Within LAK on r²SCAN geometries, a Zn atom (bonded to 4 O; 3.83 Å from the defect) at interstitial H (charge -1; as a hydroxyl; nearest metals Ga at 2.4 Å, Zn at 2.5 Å, In at 3.1 Å, Ga at 3.4 Å and Zn at 3.6 Å) in amorphous InGaZnO4 of low density (5.53 g/cm³) (remark: such values missed their lab check; a learned potential made the glass; metals trap two of the electrons, and in HSE06 such forms are almost never as stable as charge +1; includes a lasting rearrangement of the glass) is found to have a C_Q(⁶⁷Zn) of 16.9 MHz.